Relaxed structures from a DFT study of an O vacancy near the interface of amorphous Al2O3 on monolayer WSe2

They can include metastable forms and reference structures, such as a clean host or a free molecule. Learned potentials proposed many of the starting structures, and made any amorphous part.

A periodic cell (Al128H16O199Se64W32, charge +1, net moment 1 μB), relaxed in HSE06+D3(BJ):
439
Lattice="13.1978 11.4296 0 -13.1978 11.4296 0 0 0 19.3007" pbc="T T T"
Se 0.791 0.937 1.629
Se -4.17 3.817 1.638
Se 2.423 3.794 1.602
Se 4.08 6.635 1.567
Se 7.394 6.64 1.585
Se -5.801 6.651 1.597
Se -2.517 6.681 1.648
Se 0.765 6.659 1.619
Se -10.773 9.518 1.577
Se -7.459 9.519 1.577
Se -4.155 9.526 1.614
Se -0.878 9.536 1.621
Se 2.418 9.521 1.579
Se 5.728 9.52 1.557
Se 9.04 9.519 1.585
Se -9.117 12.377 1.593
Se -5.804 12.383 1.61
Se -2.516 12.384 1.644
Se 0.785 12.368 1.642
Se 4.074 12.381 1.588
Se 7.387 12.388 1.589
Se 10.683 12.386 1.625
Se -7.464 15.22 1.604
Se -4.173 15.242 1.645
Se 2.422 15.223 1.606
Se 5.735 15.225 1.603
Se -2.517 18.103 1.645
Se 0.767 18.084 1.62
Se 4.085 18.066 1.572
Se -0.875 20.958 1.604
Se -0.881 3.833 1.666
Se -0.881 15.263 1.677
W 2.441 5.699 3.245
W 5.73 5.705 3.241
W -9.117 8.549 3.213
W -5.82 8.562 3.242
W 4.081 8.55 3.205
W 7.371 8.559 3.215
W -7.468 11.423 3.243
W 5.729 11.424 3.227
W 9.019 11.42 3.249
W 2.444 17.128 3.248
W 5.734 17.136 3.247
W 0.782 20.006 3.247
W -2.529 2.854 3.29
W 0.789 2.852 3.28
W -4.17 5.716 3.285
W -0.875 5.724 3.301
W -2.516 8.579 3.287
W 0.782 8.575 3.254
W -10.753 11.414 3.251
W -4.172 11.425 3.279
W -0.866 11.428 3.293
W 2.447 11.417 3.254
W 12.332 11.422 3.271
W -9.123 14.278 3.257
W -5.824 14.28 3.276
W -2.53 14.286 3.299
W 0.793 14.285 3.29
W 4.077 14.279 3.256
W 7.378 14.278 3.267
W -4.174 17.147 3.283
W -0.878 17.156 3.304
W -2.521 20.009 3.269
Se 0.797 0.936 4.908
Se -4.184 3.8 4.938
Se -0.865 3.802 4.942
Se 2.439 3.807 4.924
Se -5.832 6.67 4.91
Se -2.526 6.678 4.945
Se 0.807 6.667 4.902
Se 4.088 6.662 4.881
Se 7.358 6.681 4.901
Se -10.741 9.497 4.879
Se -7.49 9.507 4.871
Se -4.19 9.51 4.916
Se -0.853 9.521 4.931
Se 2.463 9.496 4.879
Se 5.713 9.509 4.856
Se 8.993 9.508 4.88
Se -9.112 12.371 4.906
Se -5.833 12.37 4.919
Se -2.533 12.381 4.942
Se 0.809 12.371 4.92
Se 4.097 12.368 4.902
Se 7.367 12.363 4.902
Se 10.661 12.36 4.918
Se -7.481 15.241 4.912
Se -4.188 15.237 4.941
Se -0.864 15.237 4.949
Se 2.448 15.239 4.928
Se 5.725 15.234 4.91
Se -2.533 18.119 4.943
Se 0.808 18.102 4.895
Se 4.09 18.089 4.886
Se -0.861 20.953 4.917
H 1.292 7.485 7.046
H 1.772 11.014 7.028
H 1.334 18.749 7.038
H -11.484 11.048 7.09
H -3.644 6.258 7.417
H -3.663 17.534 7.422
H 7.42 8.504 7.747
O 12.348 11.983 7.693
O -0.792 12.086 7.719
H -5.846 8.451 7.815
O -6.279 9.324 7.845
O 6.943 9.343 7.813
O 9.701 10.236 7.773
O -11.711 10.461 7.817
O 1.5 10.568 7.832
O 1.415 2.184 7.908
O -3.745 5.451 7.92
O -3.567 10.83 7.945
O 1.243 7.692 7.993
O 1.424 13.856 7.981
O -3.78 16.75 7.958
O 1.26 18.884 7.996
O 4.177 7.517 8.11
Al 10.634 11.775 8.054
O 4.178 18.915 8.123
O 6.815 6.064 8.171
O -6.329 6.161 8.162
O 9.13 12.551 8.23
O -1.463 3.31 8.328
O -1.224 6.122 8.313
O 6.627 11.88 8.308
Al -2.483 12.414 8.301
O -6.185 14.783 8.318
O 7.089 14.831 8.312
Al -0.22 2.162 8.436
O -1.16 9.126 8.362
Al 8.031 10.873 8.377
O -6.354 12.063 8.411
O -8.881 13.356 8.398
O 4.302 13.379 8.398
O -1.145 17.158 8.426
O -1.084 20.273 8.367
O 4.319 4.745 8.537
Al -7.972 8.905 8.527
Al 5.288 8.936 8.495
Al -5.269 10.715 8.479
Al -0.156 13.601 8.527
O -1.798 14.271 8.452
O 4.4 16.162 8.549
O 4.223 10.322 8.62
O -8.896 10.373 8.583
Al -0.184 10.636 8.571
Al -0.209 21.906 8.57
Al -0.427 7.518 8.73
Al 5.398 14.733 8.704
Al -7.875 14.77 8.73
Al -0.394 18.644 8.743
Al -2.257 4.788 8.804
Al -5.248 4.974 8.803
Al -5.314 16.331 8.846
Al 5.313 6.313 8.907
Al -2.398 16.006 8.907
Al 5.352 17.726 8.901
Al 2.667 7.372 9.014
Al -8.051 11.893 8.988
Al 5.067 11.856 8.984
Al 2.68 18.726 9.049
Al 10.558 9.388 9.056
Al -2.661 9.755 9.105
Al -10.578 13.431 9.072
Al 2.647 13.495 9.098
Al -5.1 13.632 9.106
Al 8.292 13.775 9.091
Al -10.763 10.292 9.371
Al 2.446 10.317 9.371
O -3.861 3.721 9.514
O 11.363 10.958 9.63
O -3.972 15.026 9.564
O -1.822 11.249 9.725
O 2.239 5.895 9.836
O -7.309 8.026 9.841
O 5.882 7.991 9.82
O -3.416 8.412 9.874
O 2.334 17.263 9.927
O -3.454 19.585 9.891
O 0.706 10.124 10.017
O -10.494 11.905 10.022
O 2.701 11.947 10.014
O 0.715 21.479 10.017
O 8.366 10.453 10.102
O -0.062 1.727 10.209
Al 3.515 4.657 10.186
O 2.851 8.7 10.197
O -4.931 10.492 10.192
Al 3.643 16.039 10.237
O 2.894 20.111 10.175
O -0.008 13.221 10.293
O 2.436 3.201 10.395
O 0.024 7.469 10.479
O 2.523 14.622 10.485
O -7.939 14.791 10.539
O 5.309 14.808 10.525
O 0.089 18.776 10.473
O -5.588 5.018 10.648
O -2.558 5.543 10.637
O 7.755 13.158 10.619
O 4.859 5.896 10.655
O -8.079 12.027 10.723
O 5.097 12.074 10.726
O -5.482 13.157 10.724
O -5.643 16.408 10.677
O -2.626 16.854 10.667
O 4.946 17.337 10.658
Al 0.947 6.011 11.105
Al 8.519 8.938 11.127
Al 11.961 12.119 11.13
Al -3.954 4.45 11.216
O 0.027 4.47 11.237
Al -4.667 8.971 11.17
Al -1.232 12.205 11.235
Al 1.004 17.366 11.163
Al -2.469 7.299 11.268
Al -4.034 15.8 11.29
O 0.051 15.85 11.299
Al -2.547 18.63 11.3
Al -0.033 9.266 11.396
Al 8.565 11.693 11.429
Al -0.038 20.599 11.365
Al 0.859 2.814 11.465
Al -7.451 7.63 11.51
Al 5.722 7.652 11.5
Al -4.67 11.716 11.543
Al 6.177 13.235 11.525
Al 0.967 14.217 11.549
O 10.247 12.34 11.621
Al -7.106 13.222 11.612
Al -7.233 16.15 11.596
Al 6.05 16.163 11.586
Al -9.679 11.996 11.661
Al 3.52 12.069 11.659
O -2.981 12.338 11.731
O -1.752 20.233 11.708
O -1.751 8.905 11.755
O -4.109 7.44 11.929
Al 2.979 8.703 11.984
O -6.3 8.89 12.046
O 6.881 8.913 12.006
O -4.153 18.855 11.986
Al 2.993 20.077 11.986
O -2.757 3.471 12.126
Al -1.491 4.734 12.164
O -2.792 14.866 12.2
Al -1.496 16.097 12.203
O -0.575 22.227 12.221
O -0.531 10.861 12.267
O -9.575 10.319 12.386
O 3.581 10.383 12.391
O 1.989 6.164 12.453
O 1.302 8.861 12.539
O -4.147 10.086 12.532
O 9.07 10.068 12.472
O 7.069 11.858 12.53
O 1.852 12.485 12.533
O 1.995 17.624 12.53
O 1.307 20.267 12.518
O -0.632 1.82 12.617
O -6.748 6.335 12.639
O 6.396 6.344 12.627
O -8.827 7.756 12.621
O 4.347 7.798 12.614
O -6.178 11.837 12.614
O -11.308 12.368 12.551
O 6.612 14.702 12.629
O -1.53 6.486 12.65
O -0.68 13.271 12.71
O -6.624 14.701 12.666
O -1.579 17.848 12.659
O -8.874 13.281 12.776
O 4.295 13.318 12.804
O 1.774 3.417 13.026
O 4.491 4.747 13.024
O 4.52 16.18 13.008
O -4.448 5.101 13.101
Al -5.084 6.741 13.135
Al -2.396 10.001 13.12
Al 10.823 9.971 13.058
O 1.795 14.896 13.1
O -4.508 16.503 13.122
Al 10.592 13.34 13.184
Al -5.143 18.145 13.155
Al -2.632 13.328 13.285
Al 0.323 0.473 13.447
Al 0.324 11.949 13.507
Al -5.866 9.633 13.634
Al 7.345 9.636 13.592
Al 2.609 5.085 13.685
O 8.738 13.622 13.742
Al 2.632 16.529 13.74
O -0.986 4.273 13.804
Al 4.959 6.461 13.789
O -4.495 13.608 13.813
Al 5.007 17.863 13.798
Al -10.47 13.358 13.87
Al 2.747 13.403 13.898
Al -8.014 14.632 13.93
Al 5.205 14.631 13.897
Al -5.276 15.173 13.922
Al 7.964 15.189 13.873
O -0.992 15.694 13.861
O 10.806 11.49 14.014
Al -9.254 10.354 14.123
Al 3.937 10.392 14.12
O -2.406 11.496 14.096
Al 7.519 12.424 14.118
Al -5.711 12.409 14.194
Al 0.469 3.515 14.338
Al -1.397 7.07 14.288
O -5.289 8.011 14.343
O 7.858 8.014 14.333
Al 1.177 8.974 14.279
Al -1.415 18.47 14.283
Al 1.172 20.371 14.261
O -2.235 8.683 14.398
Al 0.481 14.983 14.406
O -2.24 20.092 14.36
O -7.624 9.931 14.615
O 5.567 9.966 14.591
O 0.502 10.551 14.71
O 0.489 21.95 14.673
O 0.939 1.837 14.829
O 3.531 6.183 14.81
O -10.327 9.079 14.815
O 2.877 9.109 14.821
O -5.286 10.845 14.819
O 7.918 10.858 14.761
O -9.858 11.868 14.845
O 6.564 15.729 14.833
O 3.585 17.603 14.833
O -2.209 2.304 14.938
O 3.644 3.171 14.931
O 0.209 7.648 14.928
O 3.319 11.895 14.855
O 6.149 13.231 14.901
O 0.941 13.29 14.867
O 3.676 14.639 14.949
O -6.672 15.724 14.869
O 0.193 19.054 14.916
O 1.397 4.869 15.003
O -7.077 13.228 14.951
O -2.238 13.738 15.037
O 1.411 16.337 15.062
Al -1.987 4.045 15.294
O -7.337 6.937 15.438
O 5.815 6.942 15.423
Al -1.993 15.481 15.353
O -2.097 5.931 15.458
O -2.113 17.361 15.486
Al 10.641 12.065 15.691
Al -2.57 12.061 15.777
O -3.783 4.16 15.887
O -3.818 15.602 15.909
Al -5.621 7.621 16.081
Al 7.538 7.63 16.07
Al -2.63 8.937 16.143
Al -2.645 20.359 16.1
O -0.402 3.587 16.216
Al 4.375 6.419 16.318
O -0.38 15.03 16.263
Al 4.422 17.857 16.338
Al -7.435 10.13 16.394
Al 5.768 10.157 16.367
O -4.259 12.61 16.429
O 8.962 12.622 16.36
O -3.779 7.691 16.531
O 9.923 10.467 16.507
Al 0.206 10.563 16.533
Al 8.237 10.906 16.508
O 12.244 11.933 16.5
Al 6.64 16.12 16.533
O -3.809 19.126 16.501
Al 0.193 21.987 16.496
Al 0.275 1.834 16.627
Al -10.174 8.947 16.631
Al 3.038 8.965 16.636
O -3.277 10.462 16.578
Al -4.971 10.887 16.567
Al -9.99 11.937 16.613
O -0.95 11.93 16.551
Al 3.215 11.958 16.626
Al -6.596 16.118 16.566
Al 3.606 3.466 16.69
Al 0.88 4.796 16.677
Al -3.534 5.917 16.656
Al -7.129 13.181 16.721
Al 6.09 13.193 16.671
Al 0.269 13.266 16.662
Al 3.642 14.921 16.709
Al 0.904 16.245 16.735
Al -3.574 17.357 16.663
Al 0.176 19.225 16.74
Al 0.199 7.799 16.751
O -6.022 9.198 16.82
O 7.169 9.216 16.792
O -5.414 5.964 16.859
O -1.032 9.061 16.887
O -9.137 10.374 16.934
O 4.072 10.393 16.933
O -5.46 17.409 16.867
O -1.052 20.488 16.858
O 4.824 4.785 16.973
O 1.354 9.165 16.984
O -11.694 11.913 17.043
Al -4.243 14.242 17.006
Al 8.973 14.236 16.98
O 4.875 16.224 16.983
O 1.337 20.583 16.964
O -6.617 11.563 17.093
O 6.603 11.581 17.054
O 1.514 11.932 17.075
O 4.342 13.302 17.138
O -8.883 13.29 17.151
O 7.165 14.525 17.226
O 2.018 3.621 17.327
O 3.742 7.604 17.329
O -6.057 14.526 17.263
O 3.758 19.036 17.335
O 0.387 6.255 17.43
O 2.069 15.095 17.374
O 0.371 17.702 17.463
O -2.716 5.454 18.141
O -2.974 2.843 18.194
H -1.811 5.771 18.206
O -2.973 14.291 18.204
O -2.759 16.902 18.152
H -1.861 17.234 18.226
H -1.412 2.336 18.325
O -0.421 2.141 18.372
H -2.791 3.798 18.368
O -0.422 13.581 18.405
H -1.413 13.782 18.353
H -2.802 15.248 18.38
H -0.027 2.837 18.909
H -0.029 14.276 18.944

A periodic cell (Al128H16O199Se64W32), relaxed in HSE06+D3(BJ):
439
Lattice="13.1978 11.4296 0 -13.1978 11.4296 0 0 0 19.3007" pbc="T T T"
Se 0.623 0.918 1.647
Se -4.337 3.796 1.649
Se 2.252 3.78 1.611
Se -5.974 6.631 1.603
Se 0.594 6.643 1.627
Se 3.91 6.625 1.58
Se 7.223 6.633 1.596
Se -10.942 9.502 1.59
Se -7.632 9.506 1.579
Se -4.326 9.508 1.606
Se -1.045 9.516 1.619
Se 2.252 9.507 1.593
Se 5.56 9.509 1.58
Se 8.871 9.51 1.605
Se -9.288 12.363 1.6
Se -5.977 12.372 1.603
Se -2.682 12.372 1.635
Se 3.907 12.363 1.609
Se 7.22 12.371 1.613
Se 10.516 12.37 1.645
Se -7.634 15.21 1.608
Se -4.338 15.231 1.64
Se 2.255 15.208 1.617
Se 5.565 15.206 1.618
Se 0.598 18.071 1.627
Se 3.913 18.052 1.583
Se -1.042 20.945 1.619
Se -1.05 3.815 1.678
Se -2.688 6.663 1.654
Se 0.623 12.348 1.651
Se -1.048 15.248 1.675
Se -2.686 18.095 1.651
W -9.283 8.536 3.223
W -5.991 8.548 3.24
W 3.91 8.536 3.223
W 7.204 8.546 3.235
W -7.634 11.411 3.245
W -2.695 2.841 3.306
W 0.622 2.839 3.292
W -4.341 5.7 3.291
W -1.045 5.71 3.309
W 2.269 5.686 3.254
W 5.562 5.692 3.25
W -2.688 8.566 3.284
W 0.612 8.559 3.261
W -10.917 11.398 3.263
W -4.343 11.411 3.267
W -1.038 11.409 3.287
W 2.276 11.399 3.272
W 5.561 11.409 3.252
W 8.854 11.406 3.274
W 12.167 11.405 3.29
W -9.29 14.264 3.263
W -5.988 14.267 3.272
W -2.697 14.272 3.295
W 0.619 14.269 3.294
W 3.907 14.263 3.272
W 7.211 14.264 3.284
W -4.342 17.133 3.285
W -1.045 17.14 3.308
W 2.271 17.115 3.258
W 5.563 17.12 3.256
W -2.687 19.995 3.283
W 0.614 19.988 3.26
Se 0.638 0.924 4.919
Se 2.275 3.795 4.932
Se 3.916 6.644 4.892
Se -6.002 6.661 4.914
Se -2.698 6.671 4.948
Se 0.635 6.653 4.913
Se 7.194 6.661 4.91
Se -10.907 9.481 4.891
Se -7.651 9.498 4.879
Se -4.364 9.501 4.905
Se -1.029 9.509 4.931
Se 2.287 9.48 4.898
Se 5.544 9.49 4.879
Se 8.83 9.49 4.901
Se 10.503 12.349 4.938
Se -9.272 12.357 4.913
Se -5.996 12.36 4.916
Se -2.703 12.359 4.933
Se 0.626 12.355 4.923
Se 3.922 12.355 4.922
Se 7.2 12.352 4.924
Se -7.642 15.223 4.916
Se -4.353 15.222 4.941
Se 2.271 15.224 4.937
Se 5.555 15.222 4.924
Se -2.7 18.1 4.946
Se 0.635 18.083 4.913
Se 3.918 18.076 4.896
Se -1.026 20.934 4.932
Se -4.351 3.792 4.951
Se -1.031 3.792 4.955
Se -1.038 15.222 4.952
H 1.366 7.593 7.031
H 1.382 18.893 7.044
H -11.496 11.21 7.146
H 1.615 11.383 7.24
H -3.652 6.245 7.439
H -3.688 17.668 7.434
H 7.451 8.54 7.738
O 12.339 12.069 7.699
O -6.29 9.04 7.823
O 6.951 9.364 7.817
O 9.706 10.305 7.776
O -11.724 10.58 7.835
O 1.416 10.641 7.823
O -0.99 12.094 7.76
O 1.435 2.223 7.932
H -5.951 8.119 7.891
O -3.614 10.456 7.878
O 1.391 13.589 7.926
O -3.745 16.859 7.94
O -3.751 5.449 7.96
O 1.304 7.688 7.991
O 1.317 19.053 7.996
O 6.848 5.985 8.132
O 4.218 7.467 8.103
Al 10.626 11.863 8.061
O 4.174 18.861 8.125
O -6.324 6.189 8.228
O -6.53 11.67 8.236
Al -2.748 12.079 8.226
O 9.098 12.593 8.239
O -1.196 6.083 8.323
O -1.119 9.039 8.324
O 6.606 11.891 8.332
O -6.009 14.678 8.3
O 7.066 14.844 8.34
O -1.217 17.549 8.341
O -1.486 3.302 8.377
Al -5.327 10.488 8.435
Al 8.029 10.909 8.388
O -8.831 13.319 8.371
O 4.274 13.341 8.415
O -1.437 14.802 8.366
O -1.053 20.458 8.36
Al -0.199 2.206 8.47
O 4.413 4.651 8.502
Al -7.988 8.861 8.513
Al 5.301 8.906 8.49
Al -0.241 13.624 8.474
O -8.99 10.285 8.584
O 4.209 10.278 8.601
Al -0.268 10.64 8.607
O 4.399 16.125 8.551
Al -0.195 22.046 8.613
Al -0.366 7.467 8.722
Al -7.725 14.683 8.681
Al 5.376 14.687 8.728
Al -0.332 18.883 8.747
Al -2.261 4.788 8.839
Al -5.257 4.974 8.848
Al -2.261 16.242 8.844
Al -5.231 16.295 8.811
Al 5.36 6.252 8.875
Al 5.331 17.695 8.938
Al 2.714 7.336 9.016
Al -8.089 11.793 8.953
Al 5.039 11.816 8.994
Al -4.673 13.661 9.025
Al -2.653 9.535 9.074
Al 10.572 9.48 9.061
Al -10.516 13.43 9.051
Al 2.601 13.416 9.091
Al 8.256 13.786 9.13
Al 2.69 18.737 9.067
Al 2.399 10.282 9.347
Al -10.755 10.292 9.368
O -3.817 15.146 9.545
O -3.885 3.718 9.552
O -1.866 11.043 9.729
O 11.355 11.061 9.654
O 2.286 5.841 9.804
O 5.924 7.952 9.801
O -7.395 8.016 9.891
O -3.39 8.244 9.915
O 2.301 17.251 9.881
O -3.41 19.658 9.899
O 0.687 10.074 10.012
O -10.452 11.91 10.012
O 2.701 11.885 10.029
O 0.73 21.534 10.04
Al 3.577 4.609 10.123
O 8.378 10.483 10.112
O -0.033 1.727 10.231
O 2.861 8.669 10.191
O -4.906 10.371 10.159
O -0.055 13.164 10.246
Al 3.589 16.01 10.206
O 2.875 20.101 10.205
O 2.511 3.173 10.403
O 2.461 14.595 10.43
O 0.088 7.419 10.469
O -5.371 13.083 10.535
O -7.804 14.727 10.488
O 5.287 14.762 10.545
O 0.145 18.862 10.485
O 4.895 5.835 10.614
O -5.605 5.006 10.688
O -2.538 5.5 10.659
O -8.043 12.022 10.696
O 5.094 12.017 10.737
O 7.73 13.157 10.655
O -5.583 16.408 10.651
O -2.54 16.946 10.675
O 4.899 17.285 10.677
Al 1 5.962 11.091
Al 8.554 8.96 11.125
Al 1.005 17.395 11.145
O 0.074 4.43 11.25
Al -4.627 8.907 11.192
Al -1.241 12.141 11.181
Al 11.956 12.154 11.157
Al -3.948 15.864 11.238
Al -3.957 4.436 11.256
Al -2.457 7.241 11.299
O 0.06 15.876 11.282
Al -2.493 18.683 11.3
Al -0.017 9.209 11.392
Al -4.615 11.665 11.435
Al -6.95 13.227 11.432
Al -0.005 20.641 11.389
Al 0.933 2.764 11.488
Al 5.772 7.655 11.488
Al 8.563 11.707 11.453
Al 6.133 13.207 11.55
Al 0.89 14.212 11.511
Al -7.171 16.127 11.546
Al -7.452 7.638 11.553
Al -9.629 12.027 11.645
Al 6.013 16.135 11.6
Al 3.516 12.001 11.669
O -2.954 12.335 11.7
O 10.24 12.351 11.664
O -1.722 20.276 11.723
O -1.718 8.835 11.769
O -4.083 7.396 11.995
Al 2.995 8.645 11.982
O 6.911 8.922 11.996
O -4.111 18.877 11.978
Al 3.007 20.096 11.997
O -6.265 8.86 12.069
O -2.753 3.463 12.162
Al -1.454 4.692 12.172
O -2.755 14.893 12.172
Al -1.471 16.141 12.19
O -0.564 22.254 12.245
O -0.546 10.823 12.261
O 2.039 6.171 12.437
O -9.563 10.345 12.388
O 3.608 10.325 12.399
O 1.319 8.841 12.541
O -4.098 10.058 12.512
O 9.086 10.08 12.489
O -6.1 11.874 12.507
O -11.328 12.42 12.516
O 2.022 17.609 12.502
O 1.33 20.292 12.547
O -0.646 1.828 12.645
O 6.448 6.337 12.591
O 4.388 7.76 12.59
O 7.065 11.833 12.558
O 1.879 12.403 12.555
O -6.567 14.666 12.606
O -6.763 6.322 12.658
O -1.5 6.442 12.664
O -8.826 7.767 12.656
O -0.631 13.265 12.66
O 6.595 14.68 12.65
O -1.514 17.893 12.668
O -8.909 13.292 12.78
O 4.314 13.282 12.798
O 1.802 3.435 13.04
O 4.546 4.723 12.985
O 4.517 16.161 13.039
O -4.462 5.07 13.127
Al -2.344 9.984 13.105
Al 10.845 9.994 13.075
O 1.799 14.857 13.063
O -4.455 16.523 13.113
Al -5.1 18.156 13.141
Al -5.096 6.707 13.167
Al -2.602 13.342 13.241
Al 10.6 13.338 13.224
Al 0.33 0.495 13.462
Al 0.329 11.921 13.486
Al -5.813 9.602 13.643
Al 7.376 9.647 13.586
Al 2.645 5.078 13.672
Al 2.643 16.51 13.718
O -0.967 4.259 13.825
Al 5.014 6.419 13.755
O -4.452 13.618 13.799
O 8.736 13.61 13.777
Al -5.252 15.17 13.843
O -0.97 15.699 13.839
Al 5.002 17.854 13.821
Al -10.451 13.367 13.861
Al 2.746 13.366 13.887
Al -7.994 14.59 13.861
Al 5.199 14.606 13.917
Al 7.938 15.161 13.876
O 10.817 11.498 14.05
Al -9.227 10.368 14.119
Al 3.957 10.363 14.124
O -2.359 11.492 14.069
Al -5.685 12.416 14.102
Al 7.518 12.41 14.139
Al -1.372 7.053 14.29
O 7.894 8.022 14.322
Al 1.196 8.961 14.278
Al -1.371 18.494 14.293
Al 1.202 20.397 14.284
Al 0.5 3.532 14.354
O -5.277 7.99 14.368
O -2.208 8.666 14.397
Al 0.492 14.958 14.373
O -2.202 20.113 14.375
O -7.596 9.941 14.605
O 5.591 9.952 14.598
O 0.514 10.534 14.707
O 0.512 21.972 14.692
O 0.958 1.847 14.834
O 3.584 6.164 14.781
O -10.296 9.095 14.827
O 2.895 9.085 14.826
O -5.26 10.868 14.775
O 7.939 10.853 14.785
O -9.855 11.871 14.842
O -6.632 15.708 14.814
O 3.578 17.59 14.847
O 0.231 7.637 14.934
O 3.343 11.869 14.858
O -7.052 13.209 14.892
O 6.153 13.217 14.924
O 0.952 13.273 14.857
O -9.521 14.612 14.913
O 6.563 15.713 14.855
O 0.235 19.072 14.932
O -2.203 2.307 14.98
O 1.428 4.892 15.003
O -2.192 13.737 14.994
O 3.672 14.602 14.951
O 1.422 16.311 15.031
Al -1.964 4.047 15.319
Al -1.962 15.483 15.334
O 5.866 6.917 15.398
O -2.073 5.931 15.476
O -7.334 6.923 15.455
O -2.063 17.374 15.485
Al -2.532 12.065 15.744
Al 10.658 12.068 15.728
O -3.75 4.166 15.938
O -3.74 15.606 15.937
Al -5.606 7.615 16.105
Al 7.582 7.626 16.058
Al -2.608 8.924 16.137
Al -2.61 20.366 16.114
O -0.362 3.597 16.228
O -0.366 15.026 16.248
Al 4.421 6.413 16.289
Al -7.405 10.146 16.382
Al 5.791 10.143 16.372
O -4.197 12.617 16.429
O 8.981 12.617 16.407
Al 4.419 17.846 16.35
O -3.761 7.685 16.547
O -3.254 10.456 16.533
O 9.947 10.465 16.536
Al 0.226 10.561 16.53
Al -4.936 10.913 16.527
Al 8.258 10.898 16.531
O -0.927 11.931 16.548
O 12.269 11.941 16.528
Al -6.551 16.121 16.507
O -3.771 19.128 16.501
Al 0.221 21.999 16.514
Al 0.299 1.844 16.635
Al -10.14 8.96 16.64
Al 3.058 8.95 16.637
Al -9.963 11.95 16.609
Al 3.236 11.942 16.626
Al 6.647 16.116 16.552
Al 3.651 3.476 16.667
Al 0.924 4.808 16.681
Al -3.512 5.912 16.679
Al -7.092 13.19 16.663
Al 6.107 13.182 16.696
Al 0.294 13.268 16.654
Al 3.648 14.901 16.707
Al 0.919 16.237 16.707
Al -3.521 17.358 16.663
Al 0.219 7.798 16.755
O -5.996 9.21 16.805
O 7.193 9.201 16.798
O -5.412 17.4 16.839
Al 0.215 19.232 16.752
O 4.875 4.784 16.944
O -5.405 5.96 16.88
O -1.013 9.057 16.891
O -9.103 10.388 16.936
O 4.094 10.377 16.94
O -1.017 20.493 16.875
O 1.375 9.161 16.991
Al -4.201 14.247 17.007
Al 8.994 14.238 17.014
O 4.875 16.21 16.991
O 1.371 20.598 16.978
O -6.578 11.579 17.059
O 6.619 11.567 17.072
O -11.665 11.93 17.055
O 1.534 11.926 17.073
O -8.841 13.296 17.122
O 4.356 13.288 17.151
O -6.02 14.528 17.213
O 7.178 14.52 17.247
O 2.072 3.639 17.322
O 3.778 7.587 17.307
O 3.775 19.04 17.344
O 0.419 6.259 17.442
O 2.069 15.076 17.357
O 0.42 17.7 17.451
O -2.958 2.849 18.236
O -2.685 5.464 18.164
H -1.782 5.784 18.228
O -2.959 14.301 18.236
O -2.714 16.925 18.164
H -1.811 17.245 18.235
H -1.382 2.361 18.346
O -0.39 2.171 18.383
H -2.774 3.804 18.403
O -0.401 13.599 18.397
H -1.392 13.802 18.354
H -2.784 15.258 18.403
H 0.009 2.865 18.918
H 0.003 14.29 18.932
